Simulation summary

HSE06 ΔSCF on r²SCAN geometries predicts that an In atom (with a share of the trapped electrons; neighbours O at 2.13, 2.21, 2.32 and 2.35 Å; nearest metal Zn at 2.89 Å; 3.44 Å from the defect) at an O vacancy holding one H (charge -1; as H on metal; the missing O was bonded to 1 In, 1 Ga and 2 Zn; nearest metals Ga at 1.7 Å, Zn at 2.0 Å, Zn at 2.4 Å, In at 3.1 Å and Ga at 3.2 Å) in a-InGaZnO<sub>4</sub> (remark: not checked against measurements; a learned potential made the glass; it may ionize in a larger cell; metals trap two of the electrons, and in HSE06 such forms are almost never as stable as charge +1; without the cell's charged background, about 0.2 eV higher per unit of positive charge) has a XPS chemical shift ΔE<sub>b</sub> of the In 3d level relative to its mean in the defect-free film of -0.83 eV.

r²SCAN ΔSCF gives an In atom (neighbours O at 2.05, 2.13, 2.17 and 2.20 Å; H at 1.82 Å; nearest metal In at 3.24 Å; 1.82 Å from the defect) at interstitial H (charge -1; as H on metal; nearest metals In at 1.8 Å, In at 2.0 Å, In at 2.5 Å, In at 3.3 Å and In at 3.7 Å) in a-In<sub>2</sub>O<sub>3</sub> (remark: not checked against measurements; a learned potential made the glass; usually not the lowest form at this charge; without the cell's charged background, about 0.2 eV higher per unit of positive charge) a XPS chemical shift ΔE<sub>b</sub> of the In 3d level relative to its mean in the defect-free film of -0.07 eV.